hybrid DFT (HSE06) predicts that the V$_\text{Ga}$-Al$_\text{Ga}$ associate in ZnGaInO$_4$ [P2/m] (with its cations ordered, net spin 1 μB at charge -2 and 0 μB at charge -3, in a metastable form at charge -3) has an ε(2-/3-) − E$_v$ of 1.73 eV and an E$_c$ − ε(2-/3-) of 1.29 eV.
hybrid DFT (HSE06) predicts that Ga$_\text{i}$ in zinc-blende GaP [F-43m] (net spin 1 μB at charge 0 and 0 μB at charge -1) (remark: one charge is never the lowest (negative U)) has an ε(0/-) − E$_v$ of 1.64 eV and an E$_c$ − ε(0/-) of 0.62 eV.
hybrid DFT (HSE06) predicts that P$_\text{i}$ in luzonite Ga$_{0.75}$Al$_{0.25}$As [P-43m] (an ordered alloy) (remark: a lower state may be missing; a charge may not be stable; this method missed its lab check) has an ε(+/0) − E$_v$ of 0.85 eV, an E$_c$ − ε(+/0) of 0.82 eV, an ε(0/-) − E$_v$ of 0.96 eV and an E$_c$ − ε(0/-) of 0.71 eV.
r2SCAN with HSE06 band edges gives Cl$_\text{i}$ in beta-Ga$_2$O$_3$ (remark: a lower state may be missing; an unsure finite-size correction; the carriers may be the host's own; a charge may not be stable; the host's gap may be too narrow) an ε(3+/2+) − E$_v$ of 0.43 eV and an E$_c$ − ε(3+/2+) of 3.77 eV.
DD-RSH-CAM predicts that Na$_\text{Ga}$ in ordered Ga$_{0.75}$Al$_{0.25}$P [P-43m] (an ordered alloy) (remark: a charge may not be stable) has an ε(4+/0) − E$_v$ of 0.08 eV and an E$_c$ − ε(4+/0) of 2.29 eV.
DD-r2SCAN predicts that Ca on Zr's site next to a vacancy of O in monoclinic ZrO2 [P21/c] (in its lowest form at each charge) (remark: not checked against measurements) has an ε(-/2-) − E$_v$ of 5.31 eV, a ∂(ε(-1/-2) − E$_{VBM}$)/∂P of 10 meV/GPa and a pressure coefficient of E$_C$ − ε(-1/-2) of -8 meV/GPa.
G0W0@r2SCAN + r2SCAN relaxation energies gives C$_\text{Al}$ in ordered Ga$_{0.875}$Al$_{0.125}$As [F-43m] (an ordered alloy) (remark: spin-orbit coupling matters here, and is left out; a charge may not be stable; not converged with the cell's size; not checked against measurements) an ε(+/0) − E$_v$ of 1.20 eV and an ε(0/-) − E$_v$ of 1.31 eV.
PBEsol on r2SCAN geometries gives an excess Mn atom in non-crystalline HfO$_2$ (mean over cells' lowest sites) (remark: not checked against measurements; a learned potential made the glass; an electronic state is unsure; charge or spin leaves the guest in some cells; this method may prefer other sites) an ε(2+/+) − E$_v$ of 2.77 eV.
DD-r2SCAN predicts that Rh$_\text{Ge}$ in α-Ge (in its lowest form at each charge) (remark: the spin is unsure) has an ε(0/-) − E$_v$ of 0.48 eV, a ∂(ε(0/-1) − E$_{VBM}$)/∂P of -3 meV/GPa and a pressure coefficient of E$_C$ − ε(0/-1) of 52 meV/GPa.
HISS predicts that Cu$_\text{i}$ in sapphire (Al$_2$O$_3$) (net spin 1 μB at charge 0 and 0 μB at charge -1, in a metastable form at charge 0) (remark: one charge is never the lowest (negative U); this method missed its lab check) has an ε(0/-) − E$_v$ of 7.36 eV and an E$_c$ − ε(0/-) of 2.08 eV.
DD-RSH-CAM predicts that B$_\text{Si}$ in Si$_2$CN$_4$ [Aea2] (remark: a lower state may be missing; this method missed its lab check) has an ε(+/0) − E$_v$ of 0.55 eV.
hybrid DFT (HSE06) gives Mn$_\text{Ti}$ in rutile (TiO$_2$) (net spin 4 μB at charge -1 and 5 μB at charge -2) (remark: depends on the cell's size) an ε(-/2-) − E$_v$ of 2.38 eV and an E$_c$ − ε(-/2-) of 1.04 eV.
DFT (r2SCAN) gives an additional Ag atom in carbon-doped oxide (SiCOH) with one methyl per Si atom (mean over cells' lowest sites) (remark: not checked against measurements; the glass is a bond-switching model; inside a band) an ε(2+/+) − E$_v$ of -1.11 eV.
PBEsol on r2SCAN geometries gives an excess In atom in non-crystalline LaAlO$_3$ (mean over cells' lowest sites) (remark: not checked against measurements; a learned potential made the glass; charge or spin leaves the guest in some cells) an ε(+/0) − E$_v$ of 3.13 eV.
DD-r2SCAN gives Ir$_\text{Ti}$ in tetragonal TiSrO$_3$ (net spin 3 μB at charge +2 and 2 μB at charge +1) (remark: depends on the cell's size; may include a distortion of the host itself) an ε(2+/+) − E$_v$ of 1.49 eV and an E$_c$ − ε(2+/+) of 2.26 eV.
r2SCAN with HSE06 band edges predicts that interstitial Fe in HfO2 [Pca21] (remark: a lower state may be missing; less sure for a partly filled d or f shell; an unsure finite-size correction; the carriers may be the host's own; a charge may not be stable; the host's gap may be too narrow) has an ε(5+/4+) − E$_v$ of 0.58 eV and an E$_c$ − ε(5+/4+) of 5.50 eV.
HSE06 + a hydrogenic model with r2SCAN's band mass predicts that Li$_\text{Pb}$ in rock-salt PbSe (remark: spin-orbit coupling matters here, and is left out; this method missed its lab check) has an ε(0/-) − E$_v$ of 0.00 eV and an E$_c$ − ε(0/-) of 0.72 eV.
hybrid DFT (HSE06) predicts that Mn$_\text{Mg}$ in sellaite (MgF$_2$) (remark: less sure for a partly filled d or f shell; the host's gap may be too narrow; this method missed its lab check) has an ε(2+/+) − E$_v$ of 1.32 eV, an E$_c$ − ε(2+/+) of 8.14 eV, an ε(+/0) − E$_v$ of 3.51 eV and an E$_c$ − ε(+/0) of 5.96 eV.
DD-RSH-CAM gives Mn$_\text{Al}$ in ordered AlSb$_{0.75}$As$_{0.25}$ [P-43m] (an ordered alloy) (remark: not converged with the cell's size; spin-orbit coupling matters here, and is left out; less sure for a partly filled d or f shell; this method missed its lab check) an ε(0/-) − E$_v$ of 0.16 eV and an E$_c$ − ε(0/-) of 1.32 eV.
hybrid DFT (HSE06) predicts that Li$_\text{Y}$ in Al$_5$Y$_3$O$_{12}$ garnet (remark: the host's gap may be too narrow) has an ε(4+/+) − E$_v$ of 0.35 eV, an E$_c$ − ε(4+/+) of 5.93 eV, an ε(+/0) − E$_v$ of 0.61 eV, an E$_c$ − ε(+/0) of 5.68 eV, an ε(0/-) − E$_v$ of 1.22 eV and an E$_c$ − ε(0/-) of 5.07 eV.
DD-r2SCAN gives the N$_\text{i}$-Zr$_\text{Al}$ associate in 2H-AlN (in its lowest form at each charge) (remark: not checked against measurements) an ε(+/0) − E$_v$ of 2.38 eV, a ∂(ε(+1/0) − E$_{VBM}$)/∂P of -5 meV/GPa and a pressure coefficient of E$_C$ − ε(+1/0) of 49 meV/GPa.
DD-RSH-CAM gives Ta$_\text{i}$ in zinc-blende ZnS [F-43m] (remark: a lower state may be missing; spin-orbit coupling matters here, and is left out; less sure for a partly filled d or f shell; a charge may not be stable; an unsure finite-size correction; this method missed its lab check) an ε(5+/3+) − E$_v$ of 0.26 eV and an E$_c$ − ε(5+/3+) of 3.83 eV.
hybrid DFT (HSE06) gives Sn$_\text{Mg}$ in rock-salt MgO (net spin 1 μB at charge +1 and 0 μB at charge 0) (remark: one charge is never the lowest (negative U)) an ε(+/0) − E$_v$ of 4.32 eV and an E$_c$ − ε(+/0) of 2.22 eV.
r2SCAN with HSE06 band edges gives Rh$_\text{Al}$ in Al$_3$YN$_4$ [Cm] (an ordered alloy, on the 2a site with 4 N neighbours at a mean 1.95 Å) (remark: less sure for a partly filled d or f shell; the host's gap may be too narrow) an ε(2+/+) − E$_v$ of 0.75 eV, an E$_c$ − ε(2+/+) of 2.96 eV, an ε(+/0) − E$_v$ of 1.50 eV, an E$_c$ − ε(+/0) of 2.21 eV, an ε(0/-) − E$_v$ of 2.33 eV and an E$_c$ − ε(0/-) of 1.38 eV.
hybrid DFT (HSE06) predicts that the C$_\text{Si}$-C$_\text{Si}$ associate in diamond cubic Si [Fd-3m] (net spin 0 μB at charge 0 and 1 μB at charge -1) (remark: the spin is unsure; may be a broken-symmetry spin state; the pair isn't bound at some charges) has an ε(0/-) − E$_v$ of 0.55 eV and an E$_c$ − ε(0/-) of 0.59 eV.
DFT (r2SCAN) predicts that one Pb interstitial in carbon-doped oxide (SiCOH) with one in four bridges being CH$_2$ (mean over cells' lowest sites) (remark: not checked against measurements; the glass is a bond-switching model) has an ε(2+/+) − E$_v$ of 1.53 eV and an ε(+/0) − E$_v$ of 2.51 eV.
dielectric-dependent range-separated hybrid r2SCAN predicts that Ta_Mo–V_S complex in free-standing monolayer 2H-MoS$_2$ (remark: a charge is only barely stable; such values missed their lab check) has an ε(+/0) − E$_v$ of 0.13 eV, an E$_c$ − ε(+/0) of 2.62 eV and a vacuum-referenced (+1/0) charge transition level of -6.53 eV.
DD-r2SCAN gives V$_\text{S}$ in 2H-WS$_2$ [P6$_3$/mmc] (net spin 0 μB at charge 0 and 1 μB at charge -1) an ε(0/-) − E$_v$ of 1.06 eV and an E$_c$ − ε(0/-) of 0.45 eV.
DFT (r2SCAN) gives the V$_\text{N}$-Al$_\text{Si}$ associate in Si$_2$N$_2$O [Cmc2$_1$] (in its lowest form at each charge) (remark: the pair may not be bound; its two charges lie on unlike sites or axes; not checked against measurements) an ε(-/2-) − E$_v$ of 4.15 eV, a ∂(ε(-1/-2) − E$_{VBM}$)/∂P of 37 meV/GPa and a pressure coefficient of E$_C$ − ε(-1/-2) of 30 meV/GPa.
DFT (r2SCAN) predicts that the Mo$_\text{In}$-Ga$_\text{In}$ associate in bixbyite In$_2$O$_3$ [Ia-3] (in its lowest form at each charge) (remark: its two charges lie on unlike sites or axes; not checked against measurements) has an ε(3+/2+) − E$_v$ of 1.09 eV, a ∂(ε(+3/+2) − E$_{VBM}$)/∂P of -27 meV/GPa and a pressure coefficient of E$_C$ − ε(+3/+2) of 60 meV/GPa.
hybrid DFT (HSE06) predicts that the V$_\text{C}$-Mg$_\text{C}$ associate in C [Fd-3m] (net spin 0 μB at charge 0 and 1 μB at charge -1, in a metastable form at charge -1) (remark: may be a broken-symmetry spin state) has an ε(0/-) − E$_v$ of 2.38 eV and an E$_c$ − ε(0/-) of 2.92 eV.
DD-RSH-CAM gives Zn$_\text{Sb}$ in stibnite Sb$_2$S$_3$ [Pnma] (on the 4c site with 6 S neighbours at a mean 2.84 Å) (remark: this method missed its lab check) an ε(+/-) − E$_v$ of 0.61 eV and an E$_c$ − ε(+/-) of 1.20 eV.